Computed values

With BEEF-vdW, we obtain for NiMg2 (I4/mcm) a lowest zone-center optical phonon frequency (negative if imaginary) of 31.93 cm-1.
With r2SCAN+rVV10, we obtain for Ge6SSeTe4 (P3m1) (-1% (0001) biaxial strain) a lowest zone-center optical phonon frequency (negative if imaginary) of 32.67 cm-1.
Calculations on ZnPb3STe3 (Amm2) with PET-OMAD-S (machine-learned potential) yield a lowest zone-center optical phonon frequency (negative if imaginary) of 31.53 cm-1, an average lattice thermal conductivity at 300 K of 0.842 W m⁻¹ K⁻¹ and a Tr(κ_L)/3 at 300 K with zero isotopic mass variance of 0.847 W m⁻¹ K⁻¹.
Calculations on V2K2Br5Cl (Amm2) (same cell size and shape as Rb2V2Br5Cl) with DFT-PBEsol yield a lowest zone-center optical phonon frequency (negative if imaginary) of -31.38 cm-1.
With DFT-HSE06, we obtain for Be4CdTe5 (I-4m2) (+0.8% uniaxial strain along [001]) a lowest zone-center optical phonon frequency (negative if imaginary) of 42.59 cm-1.
Calculations on SnNiF6 (R-3) (uniaxially strained by -1% along [0001]) with DFT-r2SCAN yield a lowest zone-center optical phonon frequency (negative if imaginary) of 134.6 cm-1.
With DFT-HSE06, we obtain for Mg2Hg2Sr (I4/mmm) a lowest zone-center optical phonon frequency (negative if imaginary) of 48.86 cm-1.
Calculations on LuNaPo2 (R-3m) with PET-MAD-S 1.6 (machine-learned potential) yield a lowest zone-center optical phonon frequency (negative if imaginary) of 69.36 cm-1.